DFT results

tetragonal Cu$_{2}$In$_{2}$Sr [I4/mmm] / BLYP / density of states within about 0.2 eV of the Fermi level: 0.544 states/eV per atom
hexagonal Co$_{2}$NiSn$_{2}$ [P$\bar{6}$m2] / HSE06 (remark: not the ground state) / density of states within about 0.2 eV of the Fermi level: 0.284 states/eV per atom / spin polarisation near the Fermi level: -36.05 % / largest spin moment on one atom: 1.952 μB
Pb4SnS3Se2 [Imm2] / TASK (remark: doubtful) / mean electron mass: 0.19 m_e
YScAl2N4 [C2/m] / mBJ / hole mass (harmonic mean over directions): 0.546 m_e
monoclinic AlIn$_{2}$N$_{4}$Y [Pm] / HSE06 / energy of formation: -0.67 eV/atom
orthorhombic Ca$_{2}$FeO$_{3}$ [Immm] / r2SCAN (remark: doubtful; without LO-TO splitting) / top optical phonon: 655 cm-1
tetragonal CaNi$_{3}$Sc$_{2}$ [P4/mmm] / r2SCAN+rVV10 / density of states within about 0.2 eV of the Fermi level: 0.655 states/eV per atom
tetragonal AgAuGeMgS$_{4}$ [I$\bar{4}$] / SG4 / hole mass (harmonic mean over directions): 0.503 m_e
orthorhombic ordered ScAgAl$_{0.5}$Ga$_{0.5}$ [Amm2] / HSE06 / volume: 18.8 Å³/atom
hexagonal AuLuSi [P6$_{3}$mc] / vdW-DF2 (remark: doubtful: it includes the strain energy of another functional's geometry) / energy of formation: -0.45 eV/atom
monoclinic ordered In$_{0.5}$Al$_{0.5}$BP$_{2}$ [Pm] / r2SCAN+D3(BJ) / calculated band gap: 0.38 eV
tetragonal Hf$_{3}$Si$_{2}$ [P4/mbm], -1% isotropic strain within the (110) plane / OFR2 / density of states within about 0.2 eV of the Fermi level: 0.688 states/eV per atom / energy relative to the unstrained cell: 3.502 meV/atom / mean in-plane stress, positive in tension: -2.938 GPa
tetragonal CaLaZn [I4mm] / rMS-RPBEl / density of states within about 0.2 eV of the Fermi level: 0.939 states/eV per atom / mean Fermi velocity: 2.556 10⁵ m/s
rhombohedral ordered Ga$_{0.25}$Al$_{0.75}$Sb$_{0.25}$As$_{0.75}$ [R3m], -1.2% uniaxial deformation along [1$\bar{1}$00] / PET-OMAD-S (machine-learned potential) / energy relative to the unstrained cell: 0.929 meV/atom / uniaxial stress, positive in tension: -1.034 GPa
tetragonal Au$_{2}$BeGeO$_{4}$ [I$\bar{4}$] / SevenNet-0 (machine-learned potential) / volume: 12.6 Å³/atom
Al2AsSb [R3m] / r2SCAN / transverse speed of sound in a polycrystal: 3.066 km/s / elastic Debye temperature: 341.7 K